Calculated properties

r2SCAN+rVV10//rev-vdW-DF2 predicts that adsorbed N2O → adsorbed NO + adsorbed N on Ru(0001) bearing 1.9 adsorbed chd per nm² (1.59 nm² cell, chd: 1,3-cyclohexadiene) (remark: the same calculation in rev-vdW-DF2 missed its lab check on clean surfaces' barriers) has a reaction barrier measured from the adsorbed reactant of 0.30 eV, an Ea,rev (from separately adsorbed products) of 2.18 eV and a transition-state energy referenced to the vapour-phase reactant of -1.53 eV.